First-principles data

tetragonal Cu$_{2}$Pd$_{3}$W in P4/mmm
functional: HSE03
computed band gap: 0.0 eV

Nb4InGaC2 in P-6m2, -2.4% biaxial strain in the (0001) plane, other dimensions held
functional: PBEsol
computed band gap: 0.0 eV

monoclinic lead zirconate in P2$_{1}$/m, +2.4% uniaxial strain along [010], other dimensions held
functional: mBJ
computed band gap: 3.7 eV

tetragonal AlMo$_{2}$Nb$_{3}$ in P4/mmm
functional: r²SCAN
computed band gap: 0.0 eV